Computed values

formula & system & functional & remark & result \\
\hline
amorphous In-Ga oxide (In:Ga = 3:1) & O atom (bonded to 2 In and 1 Ga; 3.50 Å from the defect) at interstitial H (charge -1; as a hydroxyl; nearest metals In at 2.6 Å, In at 2.6 Å, In at 3.0 Å, In at 3.0 Å and Ga at 3.2 Å) & r²SCAN & such values missed their lab check; a learned potential made the glass; it may ionize in a larger cell; metals trap two of the electrons, and in HSE06 such forms are almost never as stable as charge +1; includes a lasting rearrangement of the glass & quadrupole coupling C_Q of ¹⁷O 4.08 MHz; field-gradient asymmetry η 0.37 \\
amorphous Ga-Zn oxide (Ga:Zn = 5:1) & O atom (bonded to 3 Ga and 1 Zn; 2.39 Å from the defect) at an O vacancy (charge 0; the missing O was bonded to 3 Ga; nearest metals Ga at 1.5 Å, Ga at 1.6 Å, Ga at 2.8 Å, Ga at 3.1 Å and Ga at 3.7 Å) & HSE06 on r2SCAN geometries & such values missed their lab check; a learned potential made the glass & quadrupole coupling C_Q of ¹⁷O 4.94 MHz \\
amorphous Ga-Zn-O with Ga:Zn = 2:1 & O atom (bonded to 2 Ga and 1 Zn; 3.53 Å from the defect) at interstitial H (charge -1; as a hydroxyl; nearest metals Zn at 2.3 Å, Ga at 2.4 Å, Zn at 2.9 Å, Ga at 2.9 Å and Ga at 3.1 Å) & LAK on r2SCAN geometries & such values missed their lab check; a learned potential made the glass; metals trap two of the electrons; includes a lasting rearrangement of the glass & quadrupole coupling C_Q of ¹⁷O 5.36 MHz \\
amorphous In-Ga oxide (In:Ga = 1:5) & O atom (bonded to 1 In and 2 Ga at 1.81 to 2.22 Å), defect-free, quenched sample 6 & LAK on r2SCAN geometries & such values missed their lab check; a learned potential made the glass & quadrupole coupling C_Q of ¹⁷O 4.90 MHz \\
amorphous In-Ga-O with In:Ga = 2:1 & O atom (bonded to 2 In and 1 Ga; 1.49 Å from the defect) at interstitial H (charge +1; as a hydroxyl; nearest metals Ga at 2.4 Å, Ga at 2.4 Å, Ga at 2.4 Å, In at 2.8 Å and In at 2.9 Å) & LAK on r2SCAN geometries & such values missed their lab check; a learned potential made the glass; the sign means little, as η is near 1 & quadrupole coupling C_Q of ¹⁷O -2.27 MHz \\
a-In–Ga–Zn–O with cation ratio In:Ga:Zn = 3:2:1 & O atom (bonded to 1 In, 1 Ga and 2 Zn; to 1 Ga and 2 Zn without the defect; 2.47 Å from the defect) at an O vacancy holding two H (charge 0; as two H on metals; the missing O was bonded to 2 In, 1 Ga and 1 Zn; nearest metals Zn at 1.7 Å, Ga at 2.0 Å, In at 2.8 Å, In at 2.8 Å and In at 3.2 Å) & LAK on r2SCAN geometries & such values missed their lab check; a learned potential made the glass; includes a lasting rearrangement of the glass & quadrupole coupling C_Q of ¹⁷O -2.42 MHz \\
a-In–Ga–Zn–O with cation ratio In:Ga:Zn = 5:1:3 & O atom (bonded to 3 In and 1 Zn at 1.94 to 2.28 Å), quenched sample no. 6, free of defects & r2SCAN with semicore states & such values missed their lab check; a learned potential made the glass & quadrupole coupling C_Q of ¹⁷O -1.64 MHz \\
a-In–Ga–Zn–O with cation ratio In:Ga:Zn = 1:4:1 & O atom (bonded to 2 In and 1 Ga; 3.91 Å from the defect) at an O vacancy (charge 0; the missing O was bonded to 3 In and 1 Ga; nearest metals Ga at 1.6 Å, In at 1.8 Å, In at 2.6 Å, In at 2.7 Å and Ga at 3.2 Å) & HSE06 on r2SCAN geometries & such values missed their lab check; a learned potential made the glass & quadrupole coupling C_Q of ¹⁷O 3.88 MHz \\